Simulation summary

Q: What does r²SCAN give for RhPd$_3$Cu$_{12}$ [P4/mmm, no. 123]?
A: The resistivity times mean free path along worst axis is 10.2 ×10⁻¹⁶ Ω m².

Q: What does r²SCAN give for Sc$_3$Ir$_5$B$_2$ [P4/mbm, no. 127]?
A: The resistivity times mean free path along worst axis is 86.9 ×10⁻¹⁶ Ω m².

Q: What does r²SCAN give for LaTi$_2$Ni$_2$ [I4/mmm, no. 139]?
A: The resistivity times mean free path along worst axis is 13.0 ×10⁻¹⁶ Ω m².

Q: What does r²SCAN give for Ti$_6$SiTe$_2$ [P$\bar{6}$2m, no. 189]?
A: The resistivity times mean free path along worst axis is 50.0 ×10⁻¹⁶ Ω m² and the spin polarisation of current is -4 %.

Task: estimate the r²SCAN result for Ho$_2$Co$_3$Ge$_5$ [C2/c, no. 15].
Answer: resistivity times mean free path along worst axis 30.9 ×10⁻¹⁶ Ω m² and spin polarisation of current 37 %

Q: What does r2SCAN+rVV10 give for Ca$_2$RhB [R3m, no. 160]?
A: The resistivity times mean free path along worst axis is 36.6 ×10⁻¹⁶ Ω m².

Q: What does r²SCAN give for TaV$_2$Mo [P4/mmm, no. 123]?
A: The resistivity times mean free path along worst axis is 9.31 ×10⁻¹⁶ Ω m².

Q: What does r²SCAN give for Cu$_3$Se$_4$ [C2/m, no. 12]?
A: The resistivity times mean free path along worst axis is 29.8 ×10⁻¹⁶ Ω m².

Q: What does r²SCAN give for Ce$_3$PdPt$_2$InSn$_2$ [Amm2, no. 38]?
A: The resistivity times mean free path along worst axis is 67.4 ×10⁻¹⁶ Ω m².

Task: estimate the r²SCAN result for LaYRu2Ga2 [P-3m1].
Answer: resistivity times mean free path along worst axis 22.6 ×10⁻¹⁶ Ω m²

Task: estimate the r²SCAN result for Ag3Zn4Ga2 [P3m1].
Answer: resistivity times mean free path along worst axis 14.2 ×10⁻¹⁶ Ω m²

Task: estimate the r²SCAN result for YAuZn [P$\bar{6}$2m, no. 189].
Answer: resistivity times mean free path along worst axis 24.0 ×10⁻¹⁶ Ω m²